## Mg8PtBi2 (C2/m)
DFT-r2SCAN results
real part of the dielectric constant at a wavelength of 633 nm: 1.5
absorptive part ε_2 of the complex permittivity for 633 nm light: 19

## ScBi2Ba3O9 (P-3m1)
DFT-r2SCAN results
luminous transmittance T_lum for a 10 nm thin film: 78 %
bandwidth of hyperbolic dispersion: 0.49 eV
average interband contribution to Im(ε) in the 800–2500 nm range: 0.30

## Cu5PtNi2 (I4/mmm)
DFT-r2SCAN results
bulk elastic modulus: 191 GPa

## Ta2Mn4O9 (Cc)
r²SCAN+U results
convex hull distance ΔE_hull: 15 meV per atom
ρ: 6.89 g cm⁻³
ΔH_f (incl. SOC): -2.602 eV atom⁻¹
expt.: Ta2Mn4O9 (hexagonal, Mn4Nb2O9 type, P-3c1): density 6.81 g/cm³ (X-ray density)